Calculated properties

Within PBEsol, Gd2AsO2 in I4/mmm is found to have a ΔH_f of -2.73 eV per atom.